Computed values

With TM, we obtain for AlGeP (space group P3m1, trigonal) (remark: doubtful: it includes the strain energy of another functional's geometry) a ΔH_f of -0.29 eV atom⁻¹.

Calculations on Ti2NbCN2 (space group I4mm, tetragonal) with PET-OMat-S (machine-learned potential) yield a c44 of 137.1 GPa, a Poisson's ratio ν_H in the Hill approximation of 0.244, a longitudinal wave velocity of the polycrystalline aggregate of 8.816 km/s, a S-wave velocity of the polycrystalline material of 5.130 km/s and an elastic-constant Debye temperature T_D of 777.3 K.

Calculations on a (001)-oriented HgPb2Br4 surface (space group C2/m, monoclinic) (21.7 Å slab) with HSE06 hybrid DFT yield a conduction band minimum below the vacuum level of 4.38 eV.

Calculations on a (111)-oriented PdIn2 surface (space group Fm-3m, cubic) (11.0 Å slab) with DFT-LDA (remark: doubtful: it includes the strain energy of another functional's geometry) yield a specific surface energy of 0.95 J/m2.

Calculations on a (110)-oriented InAlBP3 surface (space group Pmn2_1, orthorhombic) (10.5 Å slab) with r2SCAN meta-GGA yield a specific surface energy of 1.04 J/m2.

With rev-vdW-DF2, we obtain for Sb4As2TeS3 (space group Cm, monoclinic) a ΔH_f of -0.20 eV atom⁻¹.

Calculations on MgHgGePbP4 (space group I-4, tetragonal) with DFT-LDA yield an average volume per atom of 23.9 Å³ per atom.

Calculations on Rb2FeI4 (space group P2_1, monoclinic) with r2SCAN meta-GGA yield a unit cell dimension a of 7.789 Å, a lattice parameter b of 8.295 Å and a unit cell dimension c of 10.34 Å.

Calculations on a (001)-oriented Ti5Ni6Al surface (space group Immm, orthorhombic) (6.0 Å slab) with r2SCAN meta-GGA yield a mean NN distance of 2.481 Å, a film thickness t from the outermost nuclear positions of 4.386 Å and a minimum atomic pair distance r_min of 2.393 Å.

With rVV10+SOC, we obtain for plutonium tribromide (space group Cmcm, orthorhombic) (remark: doubtful) a calculated E_gap of 0.00 eV.

Calculations on ZnSnAsSb (space group Cc, monoclinic) with DFT (PBEsol) yield an average volume per atom of 27.8 Å³ per atom.

Calculations on a (100)-oriented MgCd4S3Te2 surface (space group I-4m2, tetragonal) (8.6 Å slab) with DFT-LDA (remark: doubtful: it includes the strain energy of another functional's geometry) yield a specific surface energy of 0.42 J/m2.